Calculated properties

Within DFT (PBEsol), orthorhombic CaNiSi<sub>2</sub> [Cmcm, No. 63] is found to have a DOS within ~0.2 eV of E<sub>F</sub> of 0.408 states/eV per atom, a Hill shear modulus of 56.51 GPa, a Hill Young's modulus E<sub>H</sub> of 143.3 GPa, a polycrystalline Poisson's ratio ν (Hill average) of 0.268, a longitudinal sound speed in the polycrystalline material of 6.738 km/s and a polycrystalline transverse sound velocity of 3.793 km/s.